Computed values

triclinic ZnHg4SeTe4 [P1] by MS1 (remark: doubtful: it includes the strain energy of another functional's geometry) => alloy formation enthalpy from the I-4 parent compounds Zn5SeTe4 and Hg5SeTe4 3.443 meV per atom
monoclinic Zn2Hg3SeTe4 [C2] by DFT-PBEsol => alloy formation enthalpy from the I-4 parent compounds Zn5SeTe4 and Hg5SeTe4 4.665 meV per atom